Within vdW-DF3-opt2, GaAlZn$_4$Sr$_2$Ge$_2$ [Amm2] is found to have a V/N of 20.0 A^3/atom.
Mg4Ca4SeSTe6 [Pm, no. 6] was studied in PET-MAD-S 1.6 (machine-learned potential), where its compression modulus equals 33 GPa.
Within DFT-PBEsol, YIn2GaN4 [Pmm2] is found to have a V/N of 14.9 A^3/atom.
Within SevenNet-l3i5 (machine-learned potential), γ′-Co$_3$Ta is found to have a lowest Γ-point phonon frequency excluding acoustic modes (imaginary reported as negative) of 112.3 cm^-1.